According to r²SCAN, Mg5PdZn4 in P4/mmm has an electronic density of states at the Fermi level N(EF) of 0.28 per eV per atom. At the r²SCAN level, Ca2Ga2In in Cmmm shows an electronic density of states at the Fermi level N(EF) of 0.41 per eV per atom. According to r²SCAN, Bi2CrZr6 in P-62m has an electronic density of states at the Fermi level N(EF) of 0.67 per eV per atom. At the r²SCAN level, Cr3N2 in C2/m shows an electronic density of states at the Fermi level N(EF) of 0.40 per eV per atom. At the r²SCAN level, LiCo5Al6 in Cmmm shows an electronic density of states at the Fermi level N(EF) of 0.34 per eV per atom. According to r²SCAN, CoMgNi in Imma has an electronic density of states at the Fermi level N(EF) of 0.52 per eV per atom. According to r²SCAN, Co2P4RuW in P-6m2 has an electronic density of states at the Fermi level N(EF) of 0.40 per eV per atom. According to r²SCAN, Ag2Au6Sn in C2/m has an electronic density of states at the Fermi level N(EF) of 0.23 per eV per atom. According to r²SCAN, AlGeTi in Cmcm has an electronic density of states at the Fermi level N(EF) of 0.39 per eV per atom. At the r²SCAN level, AsC2SnTi4 in P-6m2 shows an electronic density of states at the Fermi level N(EF) of 0.29 per eV per atom. At the r²SCAN level, Al2GePd5 in Pbam shows an electronic density of states at the Fermi level N(EF) of 0.37 per eV per atom. At the r²SCAN level, PtSiV6 in Pm-3 shows an electronic density of states at the Fermi level N(EF) of 1.41 per eV per atom.